Simulation summary

* Ga2AgP5 in I-42m: r2SCAN, on the structure from HSE06+D3, of the electrons alone, at long wavelengths refractive index n (r2SCAN) 3.529, r2SCAN birefringence 0.045
* LiO2 in Cccm: DFT-r2SCAN (remark: without LO-TO splitting) highest phonon wavenumber at q = 0 (without LO–TO splitting) 1254 1/cm
* (110) wurtzite-stannite HgCu2SiSe4 surface: DFT-r2SCAN γ_surf 0.20 J/m2
* Li6TaTe4I3 in R3: DFT-r2SCAN density 4.05 g/cm3, formation energy ΔEcp relative to the most competing phases 51 meV atom⁻¹, cohesive energy (E_coh) 3.19 eV atom⁻¹
* BiSn3Li8Na4 in Pm-3m: DFT-r2SCAN calculated bandgap 0.00 eV
* Cd2Zr in I4/mmm, start: r²SCAN: G₀W₀@r2SCAN G0W0 electron lifetime at 2 eV 6.1 fs, electron λ_inel (2 eV, G₀W₀) 3.4 nm, τh at 2 eV (G₀W₀) 3.7 fs, inelastic mean free path (IMFP) of 2 eV holes from G₀W₀ 2.9 nm, electron λ_inel (5 eV, G₀W₀) 1.4 nm
* ReScC2 in P63/mmc: DFT-r2SCAN intraband plasma frequency for a-axis polarisation 2.38 eV, b-axis plasma energy ħω_p 2.38 eV, plasma frequency along the c axis 0.28 eV
* MgNb2O4 in Pnnm, gap: G0W0, wavelength: 1550, thickness: 500: r2SCAN with independent particles and G0W0's gap, where absorption reaches 1 per μm (remark: by direct transitions alone, 0.10 eV above the indirect gap) E(α = 1 μm⁻¹) 2.33 eV
* NaIrSe2 in P-3m1: r2SCAN+rVV10 enthalpy of formation -0.73 eV atom⁻¹
* Al2TeSe2 in Cmc21: optB88-vdW total magnetic moment per atom 0.00 μB/atom
* PdCuCl4 in Pbam: r2SCAN+rVV10 density 3.87 g/cm3, formation energy ΔEcp relative to the most competing phases 33 meV atom⁻¹, cohesive energy (E_coh) 3.03 eV atom⁻¹
* BiSb3Te6 in P21/m: r2SCAN+rVV10 density 6.53 g/cm3, formation energy ΔEcp relative to the most competing phases 40 meV atom⁻¹, cohesive energy (E_coh) 2.72 eV atom⁻¹
* ThZnN2 in R-3m: DFT-HSE06 volume 18.2 Å³ per atom
* BiAl2Sb in R3m: DFT-HSE06 calculated Eg^dir 1.09 eV
* SnAl2GaLiAs4 in R3m, temperature: 300: DFT-HSE06 lattice thermal conductivity (LTC) along the highest-LTC direction, HSE06-BTE, 300 K 16.38 W/(m·K), HSE06-BTE average κ_lat at room temperature with no isotope scattering 12.17 W/(m·K), relative weight of the four-phonon channel in the scattering of phonons that carry heat, from HSE06-based Boltzmann transport at room temperature 11.9 %, mean free path above which phonons carry half of the heat at room temperature (Boltzmann transport, HSE06) 102.9 nm, a-axis lattice thermal conductivity at room temperature (BTE, HSE06) 16.38 W/(m·K), HSE06 phonon thermal conductivity in the b direction at room temperature from Boltzmann transport theory 16.38 W/(m·K)
* NbGaSi in I41/amd: r2SCAN+D4 density 6.92 g/cm3, formation energy ΔEcp relative to the most competing phases -6 meV atom⁻¹, DOS at the Fermi level 0.17 per eV per atom